First-principles data

formula, case, method, remark, result
Nb at the Σ11 (113)[1-10] symmetric tilt grain boundary of fcc Ir, one solute per 0.86 nm² of boundary area, r2SCAN meta-GGA, this method missed its lab check, min E_seg vs. substitutional solute in bulk Ir (E_seg < 0: segregation favored) -0.09 eV
interfacial Ru in the Ir(111)/N-TiN(111) coincidence interface (N-terminated TiN), "solute in place of Ir, 3.1 Å away from the interface plane, areal density one solute per 1.02 nm², 16:13 cell matching, rotation angle 13.9°, TiN in-plane strains of 0.8% and 0.8%", r2SCAN meta-GGA, "not checked against measurements; an idealized interface, with no sites tried inside the TiN", E_seg relative to a substitutional site in bulk Ir (negative if bound) 0.01 eV
Mn atom at the coherent Ir/Ru interface with Ir(111) ∥ Ru(0001), "on the Ir site 3.3 Å from the interface, 1 solute atom per 0.77 nm², 1:1 surface cell match, 0° rotation, Ru strained by 0.5% and 0.5%", r2SCAN meta-GGA, "not checked against measurements; an idealized interface, with no sites tried inside the Ru", E_seg relative to a substitutional site in bulk Ir (negative if bound) 0.03 eV